compound & symmetry & system & functional & result \\
\hline
α-Al2O3 & R-3c & Mo on Al's site, charge -1, spin 1, about C3 symmetry, nucleus: Al with 6 O at 1.80 to 2.00 Å, 3.29 Å from the atom with the most spin, mean of 3 alike & PBEsol on HSE06 geometries & e²qQ/h of ²⁷Al -4.35 MHz; ∫(ρ↑ − ρ↓) dV over the atom's Voronoi cell 0.005 electrons \\
wurtzite AlN & - & Mg–vacancy defect pair (Mg$_\text{Al}$–V$_\text{N}$), charge +1, spin 1/2, about Cs symmetry, nucleus: Al with 4 N at 1.86 to 1.92 Å, 2.97 Å from the atom with the most spin, mean of 2 alike & HSE06 & e²qQ/h of ²⁷Al -3.48 MHz; η$_{Q}$ 0.87; ∫(ρ↑ − ρ↓) dV over the atom's Voronoi cell 0.004 electrons; PAW-sphere s spin population of the atom 0.001 electrons; l = 1 component of the spin population in the atom's PAW sphere 0.001 electrons \\